Relaxed structures from a DFT study of Si substituting for Hf at the (011) twin boundary in monoclinic HfO2

They can include metastable forms and reference structures, such as a clean host or a free molecule. Learned potentials proposed many of the starting structures, and made any amorphous part.

A periodic cell (Hf107O216Si), relaxed in r2SCAN:
324
Lattice="9.3556 -7.3571 0 5.9847 7.3571 0 -0.0218 0.1695 32.8333" pbc="T T T"
O 4.67 -2.212 0.362
O 9.784 -2.211 0.362
O 5.542 5.146 0.364
Hf 7.741 -5.256 0.712
O 7.048 -3.149 0.7
O 12.162 -3.149 0.7
O 1.751 0.698 0.675
O 6.863 0.698 0.675
O 11.977 0.698 0.677
Hf 3.501 2.101 0.71
Hf 8.612 2.101 0.712
O 7.919 4.208 0.702
Hf 3.047 -1.12 0.901
Hf 8.161 -1.119 0.9
Hf 13.274 -1.119 0.903
O 9.468 -4.674 1.567
O 5.225 2.684 1.569
O 10.337 2.683 1.57
O 4.033 0.376 1.937
O 9.145 0.376 1.938
O 14.261 0.377 1.937
Hf 5.502 -3.039 2.211
Hf 10.617 -3.038 2.211
Hf 6.372 4.319 2.214
O 6.542 -1.112 2.45
O 1.429 -1.111 2.451
O 11.655 -1.11 2.451
O 6.638 -4.895 2.617
Hf 0.786 0.923 2.597
Hf 5.898 0.922 2.599
Hf 11.01 0.923 2.601
O 2.396 2.463 2.617
O 7.508 2.462 2.619
O 8.841 -2.15 2.721
O 3.728 -2.149 2.724
O 4.599 5.211 2.726
O 9.065 -5.676 4.165
O 6.135 -2.977 4.247
O 11.248 -2.975 4.246
O 4.822 1.681 4.166
O 9.935 1.679 4.169
O 7.004 4.382 4.249
Hf 2.621 -1.487 4.307
Hf 7.738 -1.487 4.306
Hf 12.846 -1.484 4.311
O 7.069 0.55 4.404
O 1.956 0.552 4.405
O 12.183 0.552 4.407
Hf 7.276 -4.844 4.669
Hf 3.034 2.513 4.668
Hf 8.146 2.511 4.671
O 4.359 -0.895 5.229
O 9.476 -0.895 5.225
O 14.583 -0.894 5.237
O 8.424 -3.249 5.283
O 4.178 4.106 5.283
O 9.293 4.105 5.282
Hf 9.74 -6.679 5.909
Hf 5.501 0.676 5.911
Hf 10.613 0.674 5.919
O 10.828 -4.733 6.17
Hf 5.071 -2.697 6.177
Hf 10.188 -2.691 6.182
O 6.581 2.621 6.166
O 11.693 2.616 6.168
Hf 5.936 4.663 6.186
O 6.638 -1.213 6.293
O 11.752 -1.209 6.301
O 7.507 6.146 6.294
O 7.986 -5.779 6.473
O 3.746 1.573 6.477
O 8.852 1.565 6.479
O 3.93 -2.067 7.757
O 9.052 -2.056 7.762
O 4.779 5.281 7.771
O 1.035 0.724 7.938
O 6.145 0.724 7.939
Hf 6.838 -5.159 8.046
O 11.255 0.712 7.95
Hf 2.604 2.206 8.044
O 6.204 -3.117 8.077
O 11.327 -3.104 8.085
Hf 7.713 2.205 8.05
O 7.067 4.249 8.07
Hf 2.174 -1.174 8.311
Hf 7.285 -1.169 8.31
Hf 12.386 -1.158 8.341
O 8.601 -4.585 8.951
O 3.312 0.401 8.998
O 8.415 0.402 9.013
O 13.555 0.409 8.973
O 9.476 2.75 8.957
O 4.344 2.772 8.973
Hf 4.636 -3.016 9.556
Hf 9.762 -2.997 9.567
Hf 5.494 4.36 9.561
O 5.722 -1.048 9.819
O 6.584 6.308 9.82
Hf 9.304 -6.362 9.877
O 10.824 -1.049 9.855
Hf 5.056 0.986 9.913
Hf 10.144 0.976 9.95
O 10.891 -4.865 9.984
O 11.754 2.447 10.003
O 6.643 2.491 9.986
O 2.845 -2.182 10.064
O 7.981 -2.16 10.067
O 13.108 -2.081 10.143
O 8.172 -5.758 11.482
O 3.949 1.629 11.5
O 9.048 1.648 11.517
O 10.396 -2.95 11.645
O 5.29 -2.944 11.587
Hf 6.905 -1.426 11.616
O 6.124 4.411 11.623
Hf 7.757 5.93 11.621
Hf 11.961 -1.442 11.717
O 1.124 0.603 11.743
O 6.257 0.6 11.768
O 11.324 0.563 11.861
Hf 6.404 -4.835 12.016
Hf 2.179 2.523 12.001
Hf 7.283 2.524 12.014
O 3.623 -0.885 12.293
O 8.796 -0.909 12.357
O 7.557 -3.209 12.64
O 13.756 -0.877 12.574
O 3.332 4.112 12.633
O 8.403 4.185 12.681
Hf 8.916 -6.661 13.271
Hf 4.624 0.612 13.322
Hf 9.73 0.63 13.425
O 9.962 -4.732 13.487
Hf 4.183 -2.617 13.487
O 5.908 -1.211 13.522
O 5.711 2.62 13.504
O 10.861 2.685 13.46
Hf 5.038 4.701 13.486
O 6.717 6.183 13.541
Hf 9.243 -2.613 13.559
O 11.16 -1.308 13.831
O 2.943 1.616 13.834
O 8.084 1.711 13.856
O 13.224 1.667 13.875
O 3.558 -0.909 14.772
O 8.645 -0.85 14.801
Hf 11.177 -4.978 15.301
O 5.304 -2.973 15.3
O 10.397 -3.037 15.289
Si 11.839 -1.877 15.312
Hf 6.76 -1.327 15.33
O 13.412 -1.226 15.318
O 0.534 0.653 15.349
O 10.603 0.964 15.338
Hf 12.041 2.43 15.302
Hf 6.966 2.491 15.322
O 6.133 4.404 15.255
Hf 7.649 6.013 15.327
O 5.753 0.694 15.368
O 7.845 -3.141 15.477
O 3.347 3.959 15.472
O 8.639 4.173 15.559
O 11.07 -1.335 16.795
O 2.972 1.577 16.768
O 13.207 1.645 16.78
O 8.095 1.656 16.785
Hf 9.244 -2.793 17.041
Hf 4.872 4.68 16.959
Hf 4.105 -2.78 17.068
O 5.717 -1.272 17.115
O 5.713 2.653 17.146
O 6.582 6.065 17.081
O 9.981 -4.778 17.181
Hf 9.796 0.633 17.214
O 10.861 2.63 17.23
Hf 8.871 -6.749 17.329
Hf 4.668 0.624 17.295
O 3.243 -0.964 17.615
O 8.483 -0.967 17.647
O 13.658 -0.943 17.974
O 7.614 -3.311 18.193
O 3.361 4.025 18.178
O 8.517 4.019 18.272
Hf 6.425 -4.881 18.637
Hf 2.182 2.443 18.623
Hf 7.273 2.475 18.628
O 11.28 0.506 18.788
O 6.197 0.557 18.839
Hf 11.957 -1.487 18.945
O 1.077 0.544 18.864
O 10.353 -2.907 18.998
Hf 6.844 -1.48 18.958
Hf 7.669 5.848 18.953
O 5.276 -2.916 19.068
O 3.847 1.353 19.147
O 8.944 1.361 19.142
O 6.133 4.4 19.063
O 8.107 -5.921 19.165
O 13.147 -1.954 20.519
O 2.977 -1.866 20.49
O 8.096 -1.89 20.489
O 10.875 -4.877 20.633
O 11.727 2.433 20.636
Hf 9.298 -6.353 20.74
Hf 5.054 0.995 20.747
Hf 10.139 0.99 20.707
O 6.624 2.444 20.659
O 5.735 -1.016 20.84
O 10.829 -1.02 20.836
O 6.578 6.328 20.847
Hf 4.606 -2.981 21.061
Hf 9.742 -2.975 21.052
Hf 5.483 4.373 21.058
O 8.514 -4.528 21.519
O 4.266 2.814 21.516
O 9.371 2.822 21.501
O 8.503 0.448 21.833
O 13.612 0.446 21.805
O 3.391 0.453 21.836
Hf 2.17 -1.098 22.3
Hf 7.291 -1.103 22.308
Hf 12.395 -1.101 22.307
O 6.183 -3.064 22.52
O 11.296 -3.059 22.538
O 7.058 4.299 22.532
Hf 6.846 -5.091 22.598
Hf 2.61 2.275 22.61
Hf 7.718 2.273 22.606
O 1.042 0.818 22.713
O 6.155 0.808 22.726
O 11.272 0.806 22.724
O 3.828 -2.175 22.886
O 8.949 -2.176 22.88
O 4.704 5.192 22.892
O 8.074 -5.514 24.163
O 3.838 1.856 24.171
O 8.952 1.856 24.167
O 6.625 -1.144 24.334
O 11.738 -1.142 24.34
O 7.495 6.225 24.334
Hf 5.059 -2.599 24.438
Hf 10.174 -2.599 24.439
Hf 5.932 4.762 24.439
O 10.834 -4.628 24.53
O 6.592 2.732 24.529
O 11.706 2.733 24.524
Hf 9.733 -6.584 24.745
Hf 5.491 0.773 24.747
Hf 10.605 0.772 24.741
O 4.268 -0.777 25.202
O 9.378 -0.777 25.198
O 14.497 -0.776 25.21
O 8.531 -3.152 25.569
O 4.291 4.208 25.575
O 9.404 4.209 25.573
Hf 7.294 -4.702 25.982
Hf 3.054 2.658 25.988
Hf 8.168 2.657 25.984
O 1.943 0.701 26.212
O 7.056 0.699 26.209
O 12.169 0.701 26.209
Hf 2.617 -1.314 26.308
Hf 7.731 -1.317 26.306
Hf 12.844 -1.315 26.308
O 6.157 -2.773 26.399
O 11.27 -2.774 26.402
O 7.031 4.586 26.401
O 8.918 -5.825 26.571
O 4.675 1.529 26.576
O 9.788 1.529 26.573
O 3.85 -1.608 27.902
O 8.963 -1.611 27.901
O 4.721 5.747 27.904
O 6.657 -4.737 27.995
O 2.415 2.62 27.999
O 7.528 2.62 27.996
Hf 0.855 1.177 28.098
Hf 5.97 1.177 28.099
Hf 11.082 1.177 28.097
O 1.48 -0.875 28.206
O 6.594 -0.876 28.205
O 11.707 -0.876 28.205
Hf 5.486 -2.769 28.409
Hf 10.6 -2.769 28.411
Hf 6.358 4.589 28.41
O 9.386 -4.338 28.78
O 5.145 3.02 28.782
O 10.257 3.02 28.78
O 8.761 -6.719 29.549
O 9.632 0.638 29.549
O 4.521 0.638 29.552
Hf 3.007 -0.946 29.762
Hf 8.12 -0.946 29.76
Hf 13.234 -0.946 29.762
O 7.031 -2.922 29.868
O 12.145 -2.921 29.869
O 2.028 0.955 29.923
O 7.142 0.955 29.923
O 12.255 0.956 29.922
O 7.903 4.435 29.869
Hf 7.805 -4.889 29.999
Hf 3.563 2.468 30
Hf 8.677 2.468 30
O 4.636 -2.013 30.282
O 9.749 -2.013 30.282
O 5.508 5.345 30.284
O 9.188 -4.523 31.538
O 4.945 2.834 31.541
O 10.06 2.835 31.538
O 6.574 -4.743 31.745
O 1.872 -1.027 31.663
O 6.986 -1.027 31.662
O 12.098 -1.026 31.663
Hf 0.861 0.972 31.682
Hf 5.975 0.972 31.682
Hf 11.089 0.972 31.683
O 2.331 2.614 31.745
O 7.445 2.614 31.745
Hf 5.775 -2.822 31.754
Hf 10.89 -2.821 31.755
Hf 6.647 4.536 31.756
O 4.1 0.532 32.307
O 9.213 0.534 32.307
O 14.327 0.533 32.307

A periodic cell (Hf107O216Si), relaxed in r2SCAN:
324
Lattice="9.3556 -7.3571 0 5.9847 7.3571 0 -0.0218 0.1695 32.8333" pbc="T T T"
Hf 9.793 -6.639 0.031
O 9.104 -4.531 0.002
Hf 5.551 0.718 0.03
Hf 10.664 0.717 0.031
O 4.861 2.826 0.001
O 9.975 2.826 0.002
Hf 5.104 -2.507 0.213
Hf 10.217 -2.507 0.212
Hf 5.975 4.85 0.212
O 2.176 1.294 0.859
O 7.289 1.294 0.86
O 12.402 1.295 0.86
O 6.091 -1.012 1.246
O 11.204 -1.012 1.246
O 6.962 6.345 1.246
Hf 7.563 -4.422 1.52
Hf 3.321 2.935 1.519
Hf 8.435 2.935 1.519
O 3.487 -2.498 1.757
O 8.601 -2.497 1.757
O 4.359 4.86 1.756
O 8.699 -6.28 1.917
Hf 2.845 -0.464 1.909
Hf 7.958 -0.464 1.908
Hf 13.072 -0.464 1.907
O 4.457 1.077 1.917
O 9.57 1.076 1.917
O 5.786 -3.54 2.024
O 10.899 -3.541 2.024
O 6.657 3.816 2.022
O 8.202 -4.362 3.546
O 1.779 0.308 3.467
O 6.891 0.306 3.468
O 12.005 0.309 3.467
O 3.96 2.995 3.547
O 9.074 2.994 3.546
Hf 4.689 -2.866 3.619
Hf 9.803 -2.866 3.619
Hf 5.562 4.492 3.616
O 4.024 -0.829 3.704
O 9.137 -0.829 3.705
O 14.251 -0.828 3.703
Hf 9.344 -6.226 3.976
Hf 5.102 1.131 3.977
Hf 10.215 1.131 3.978
O 6.434 -2.275 4.519
O 11.549 -2.274 4.517
O 7.309 5.082 4.514
O 10.488 -4.631 4.593
O 6.246 2.727 4.59
O 11.358 2.726 4.593
Hf 2.458 -0.702 5.22
Hf 7.571 -0.704 5.22
Hf 12.686 -0.7 5.218
Hf 7.142 -4.073 5.487
O 3.538 1.239 5.468
O 8.651 1.237 5.471
O 13.767 1.242 5.469
Hf 2.902 3.285 5.482
Hf 8.016 3.283 5.484
O 3.597 -2.59 5.591
O 8.711 -2.591 5.592
O 4.469 4.771 5.587
O 0.694 0.178 5.773
O 5.809 0.183 5.775
O 10.923 0.183 5.775
O 6.011 -3.425 7.061
O 11.122 -3.421 7.057
O 6.885 3.934 7.053
O 3.112 -0.658 7.241
O 8.221 -0.665 7.243
O 13.338 -0.654 7.237
Hf 8.922 -6.525 7.356
O 8.278 -4.482 7.371
Hf 4.676 0.831 7.354
Hf 9.788 0.824 7.356
O 4.039 2.877 7.362
O 9.154 2.87 7.369
Hf 4.25 -2.541 7.622
Hf 9.36 -2.547 7.625
Hf 5.125 4.819 7.612
O 1.341 1.388 8.23
O 6.446 1.385 8.243
O 11.555 1.386 8.246
O 5.388 -0.966 8.312
O 10.501 -0.973 8.311
O 6.26 6.391 8.315
Hf 6.713 -4.38 8.871
Hf 2.474 2.988 8.855
Hf 7.593 2.976 8.862
O 7.79 -2.415 9.147
O 12.919 -2.405 9.12
O 8.664 4.942 9.132
Hf 2.021 -0.376 9.223
Hf 7.13 -0.382 9.22
Hf 12.244 -0.38 9.216
O 3.622 1.116 9.287
O 8.734 1.094 9.286
O 13.847 1.111 9.282
O 10.033 -3.554 9.372
O 4.93 -3.539 9.367
O 5.804 3.81 9.357
O 0.927 0.313 10.795
O 6.054 0.29 10.813
O 11.141 0.288 10.812
O 7.344 -4.349 10.926
Hf 3.838 -2.804 10.938
Hf 8.942 -2.795 10.948
O 8.223 3.012 10.897
O 3.143 3.06 10.887
Hf 4.762 4.594 10.922
O 3.234 -0.756 11.09
O 8.318 -0.751 11.124
O 13.442 -0.741 11.072
Hf 8.498 -6.189 11.318
Hf 4.287 1.197 11.312
Hf 9.356 1.177 11.325
O 5.706 -2.248 11.622
O 10.819 -2.228 11.565
O 6.623 5.13 11.591
O 10.528 2.78 11.921
O 9.636 -4.547 11.971
O 5.413 2.846 11.97
Hf 6.697 -0.765 12.635
Hf 1.651 -0.73 12.617
Hf 11.804 -0.746 12.598
Hf 11.394 -3.968 12.737
O 13.094 -2.536 12.827
O 2.731 1.325 12.764
Hf 6.212 -3.982 12.86
O 7.972 -2.598 12.876
O 12.964 1.253 12.879
O 7.875 1.39 12.92
Hf 7.13 3.427 12.866
O 8.866 4.706 12.857
O 9.354 -7.026 13.167
O 10.199 0.339 13.178
O 5.152 0.408 13.156
O 10.693 -2.303 14.041
O 5.585 -2.228 14.075
O 6.425 5.061 14.064
O 2.889 -0.653 14.398
Hf 8.245 -6.259 14.609
O 7.383 -4.344 14.638
Hf 3.944 1.127 14.592
Hf 9.144 1.221 14.618
O 3.102 3.048 14.556
Hf 8.843 -2.7 14.71
O 7.893 -0.693 14.707
O 10.789 2.744 14.737
Hf 4.546 4.654 14.672
Hf 3.703 -2.462 14.762
O 12.97 -0.722 14.758
O 8.322 3.182 14.843
O 9.807 -4.651 14.899
O 5.616 2.773 14.888
O 0.092 0.079 16.086
O 5.082 0.238 16.057
O 10.204 0.296 16.084
Hf 11.231 -4.28 16.343
Hf 6.075 -4.219 16.316
O 2.821 1.279 16.447
Hf 6.948 3.167 16.405
O 7.545 -2.676 16.47
O 12.69 -2.741 16.459
Hf 6.752 -0.718 16.541
O 7.784 1.206 16.486
O 12.986 1.18 16.508
Hf 11.786 -0.832 16.592
O 8.15 5.218 16.562
O 4.939 -2.434 16.667
O 10.199 -2.403 16.757
O 5.784 4.959 16.775
Si 6.855 6.228 16.855
O 9.667 -4.836 17.62
O 10.533 2.592 17.593
O 5.403 2.598 17.65
Hf 4.186 0.972 17.936
Hf 8.424 -6.337 17.993
Hf 9.337 1.026 17.95
Hf 8.812 -2.926 18.248
O 8.268 -0.865 18.153
O 13.306 -0.897 18.166
O 8.124 3.095 18.298
Hf 4.451 4.369 18.33
Hf 9.671 4.511 18.278
O 7.28 -4.387 18.377
O 0.748 -0.455 18.369
O 5.921 -0.108 18.41
O 2.946 2.988 18.402
O 3.347 -0.843 18.501
O 10.951 -0.154 18.454
O 4.984 -3.245 19.767
O 10.102 -3.247 19.782
O 5.839 4.09 19.797
O 8.628 1.081 19.935
Hf 7.064 -0.411 20.033
O 13.738 1.005 19.95
O 3.519 1.125 20.025
O 7.713 -2.435 20.146
Hf 2.03 -0.435 20.089
Hf 12.158 -0.436 20.059
O 12.812 -2.453 20.189
O 8.554 4.87 20.23
Hf 6.606 -4.393 20.362
Hf 2.347 2.942 20.407
Hf 7.487 2.98 20.362
O 1.067 1.381 20.634
O 6.261 1.414 20.778
O 11.358 1.408 20.758
O 5.416 -0.951 21.155
O 10.529 -0.966 21.185
O 6.302 6.388 21.178
Hf 4.193 -2.504 21.615
Hf 9.285 -2.511 21.601
Hf 5.069 4.851 21.623
O 8.177 -4.479 21.809
O 9.066 2.883 21.845
Hf 8.867 -6.507 21.906
Hf 4.636 0.889 21.915
Hf 9.729 0.87 21.925
O 3.94 2.913 21.873
O 3.062 -0.579 22.012
O 8.175 -0.582 22.017
O 13.288 -0.585 22.023
O 10.891 -3.667 22.211
O 5.822 -3.612 22.185
O 6.69 3.724 22.196
O 0.778 0.504 23.448
O 5.877 0.476 23.472
O 10.989 0.488 23.463
O 3.525 -2.53 23.632
O 8.631 -2.546 23.628
O 4.396 4.83 23.648
Hf 7.076 -4.004 23.742
Hf 7.953 3.357 23.745
O 3.508 1.329 23.842
O 8.617 1.328 23.841
O 13.738 1.331 23.831
Hf 2.838 3.361 23.756
Hf 2.399 -0.622 24.057
Hf 7.509 -0.63 24.051
Hf 12.623 -0.624 24.056
O 6.274 -2.176 24.479
O 11.38 -2.169 24.467
O 7.145 5.189 24.472
O 10.57 -4.547 24.914
O 6.324 2.813 24.895
O 11.434 2.811 24.89
Hf 9.323 -6.091 25.29
Hf 5.085 1.262 25.294
Hf 10.193 1.262 25.293
O 3.966 -0.697 25.51
O 9.08 -0.698 25.506
O 14.195 -0.69 25.509
Hf 4.645 -2.71 25.618
Hf 9.755 -2.712 25.616
Hf 5.516 4.65 25.616
O 8.18 -4.162 25.696
O 3.942 3.199 25.7
O 9.055 3.198 25.698
O 1.579 0.115 25.87
O 6.695 0.114 25.876
O 11.807 0.118 25.874
O 5.887 -2.997 27.199
O 11.002 -2.987 27.198
O 6.761 4.364 27.198
O 8.684 -6.125 27.293
O 4.441 1.229 27.295
O 9.555 1.229 27.294
Hf 2.885 -0.215 27.402
Hf 7.999 -0.216 27.402
Hf 13.114 -0.214 27.403
O 3.516 -2.267 27.51
O 8.629 -2.268 27.508
O 4.389 5.092 27.508
Hf 7.518 -4.162 27.716
Hf 3.274 3.197 27.716
Hf 8.388 3.196 27.717
O 2.053 1.631 28.06
O 7.168 1.63 28.063
O 12.281 1.63 28.063
O 1.432 -0.752 28.837
O 6.546 -0.754 28.838
O 11.661 -0.752 28.84
Hf 5.044 -2.333 29.065
Hf 10.158 -2.332 29.064
Hf 5.916 5.026 29.063
O 9.069 -4.316 29.167
O 4.059 -0.427 29.225
O 9.174 -0.428 29.225
O 14.288 -0.426 29.224
O 4.826 3.041 29.166
O 9.939 3.04 29.167
Hf 9.85 -6.279 29.308
Hf 5.607 1.078 29.307
Hf 10.721 1.077 29.308
O 6.676 -3.402 29.581
O 11.789 -3.402 29.58
O 7.547 3.955 29.581
O 1.9 1.452 30.815
O 7.012 1.452 30.816
O 12.125 1.452 30.817
O 3.92 -2.413 30.957
O 9.033 -2.413 30.957
Hf 2.918 -0.412 30.999
Hf 8.031 -0.413 30.999
Hf 13.144 -0.412 30.998
O 4.791 4.944 30.956
O 8.634 -6.129 31.059
Hf 7.823 -4.21 31.058
O 4.392 1.228 31.059
O 9.505 1.227 31.059
Hf 3.581 3.147 31.058
Hf 8.694 3.146 31.058
O 6.155 -0.844 31.611
O 11.268 -0.844 31.611
O 7.026 6.514 31.611
O 6.704 -3.425 32.496
O 11.817 -3.425 32.496
O 7.576 3.932 32.496
O 3.788 -0.526 32.817
O 8.901 -0.526 32.817
O 14.015 -0.526 32.816
